First-principles data

r2SCAN on r2SCAN+rVV10 geometries predicts that a surface Ru atom (bonded to H and 9 Ru, and to Al of the adsorbate; 1.2 Å below the adsorbate-free surface's top heavy atom) beside reacted AlHMe2 (split into CH4Al (on O and Ru) and CH3 (on Ru)) on (2×2)-O/Ru(0001) (0.25 ML, hcp hollow) (surface coverage 0.99 nm⁻²) (remark: other products may be lower) has a Ru Bader charge (ground state) of -0.31 e and a Ru Bader charge (core-hole state, incl. hole charge) of -0.57 e.

r2SCAN on r2SCAN+rVV10 geometries predicts that a surface Ru atom (bonded to 6 Al and 4 Ru, and to 2 C of the adsorbate; 0.2 Å above the adsorbate-free surface's top heavy atom) beside intact adsorbed W(CO)6 on clean RuAl(110) surface (surface coverage 1.00 nm⁻²) (remark: at best metastable, as a reacted form is lower) has a Ru Bader charge (ground state) of -1.03 e and a Ru Bader charge (core-hole state, incl. hole charge) of -1.01 e.